DFT results

LAK on r²SCAN geometries predicts that an O atom (bonded to 1 In and 2 Zn; 3.65 Å from the defect) at an O vacancy holding one H (charge +1; as H on metal; the missing O was bonded to 2 In, 1 Ga and 1 Zn; nearest metals Ga at 1.8 Å, In at 2.2 Å, In at 2.6 Å, Zn at 3.6 Å and Zn at 3.7 Å) in a-InGaZnO4 (low density, 5.53 g/cc) (remark: such values missed their lab check; a learned potential made the glass; includes a lasting rearrangement of the glass) has a C_Q(¹⁷O) of 6.05 MHz.

LAK on r²SCAN geometries predicts that an O atom (bonded to 1 In, 1 Ga and 2 Zn; 3.24 Å from the defect) at interstitial H (charge -1; as a hydroxyl; nearest metals Zn at 2.3 Å, Ga at 2.5 Å, Ga at 2.5 Å, Zn at 2.6 Å and Zn at 2.8 Å) in In-Ga-Zn oxide (amorphous, 2:1:2 metal atomic ratio) (remark: such values missed their lab check; a learned potential made the glass; metals trap two of the electrons, and in HSE06 such forms are almost never as stable as charge +1) has a C_Q(¹⁷O) of 1.45 MHz.